First-principles data

[r2SCAN-D4//ωB97X-D3(BJ)] gas-phase dissociative electron attachment e⁻ + HfCp2(OMe) → HfCp(OMe)⁻ + Cp (remark: not checked against measurements): minimum energy thermochemically required for the reaction at 0 K = 4.03 eV
[ωB97M-V//ωB97X-D3(BJ)] dissociative electron capture by gaseous AgCl(NH3) to form the AgCl⁻ anion and neutral NH3 (remark: not checked against measurements): minimum energy thermochemically required for the reaction at 0 K = -0.22 eV
[r2SCAN-D4//ωB97X-D3(BJ)] gas-phase dissociative ionization e⁻ + GeMe(OH)3 → GeMe(OH)2 + OH⁺ + 2 e⁻ (remark: not checked against measurements): minimum energy thermochemically required for the reaction at 0 K = 17.35 eV
[ωB97M-V//ωB97X-D3(BJ)] gas-phase ion-pair formation e⁻ + Rh(C5Me5)(C2H4) → Rh(C5Me5)⁻ + C2H4⁺ + e⁻ (remark: not checked against measurements): minimum energy thermochemically required for the reaction at 0 K = 11.66 eV
[B2GP-PLYP-D3(BJ)//ωB97X-D3(BJ)] gas-phase dissociative electron attachment e⁻ + AlH(OtBu) → Al(OtBu) + H⁻ (remark: not checked against measurements): minimum energy thermochemically required for the reaction at 0 K = 0.89 eV
[r2SCAN-D4//ωB97X-D3(BJ)] gas-phase dissociative ionization e⁻ + SiHMe3 → SiHMe2⁺ + CH3 + 2 e⁻ (remark: not checked against measurements): minimum energy thermochemically required for the reaction at 0 K = 10.40 eV
[PBE0-D3(BJ)//ωB97X-D3(BJ)] gas-phase dipolar dissociation Rh(O2CH)3 + e⁻ → Rh(O2CH)2⁻ + O2CH⁺ (rearranged) + e⁻ (remark: not checked against measurements): minimum energy thermochemically required for the reaction at 0 K = 8.65 eV
[B2GP-PLYP-D3(BJ)//ωB97X-D3(BJ)] gas-phase dissociative electron attachment e⁻ + RuEt(CO)2 → RuEt(CO)⁻ + CO (remark: not checked against measurements; a ground state's spin is unsure): minimum energy thermochemically required for the reaction at 0 K = 0.67 eV